Calculated properties

Compound; Symmetry; Case; Theory; Remark; Result
gallium(III) arsenide; -; N_As-H_i, M_tot = 1 μ_B at q = 0, M_tot = 0 μ_B at q = -1, metastable state at q = -1; DD-r2SCAN; one charge would lose its carrier to a band; "acceptor level (0/−1) above E_v 1.35 eV; acceptor level (0/−1) below E_c 0.00 eV"
cubic diamond (carbon); -; Al_C-Si_C, minimum-energy configuration at every charge state; hybrid DFT (HSE06); the pair may not be bound; "acceptor level (0/−1) above E_v 3.12 eV; pressure coefficient of the (0/-1) charge transition level with respect to the valence band edge 10 meV/GPa; shift per unit pressure of the (0/-1) trap depth measured from the conduction band edge, E_C − E_T -5 meV/GPa"
YAG (yttrium aluminum garnet); Ia-3d; Fe_i defect; hybrid DFT (HSE06); "a lower state may be missing; less sure for a partly filled d or f shell; the host's gap may be too narrow; this method missed its lab check"; "triple donor level (+3/+2) above E_v 1.92 eV; triple donor level (+3/+2) below E_c 4.36 eV; double donor level (+2/+1) above E_v 4.48 eV; double donor level (+2/+1) below E_c 1.81 eV; donor level (+1/0) above E_v 5.77 eV; donor level (+1/0) below E_c 0.52 eV"
gallium(III) nitride; -; P_N-V_Ga, total magnetization (μB): 0 for q = -1, 1 for q = -2; HISS; "the same atoms are lower as another defect; this method missed its lab check"; "double acceptor level (−1/−2) above E_v 2.58 eV; double acceptor level (−1/−2) below E_c 1.48 eV"